Benchmark for spinel Li2ZnTi3O8

Density: calculated: DFT-PBEsol 3.98 g/cm³ | experiment: 3.97 g/cm³ (ordered spinel, X-ray density)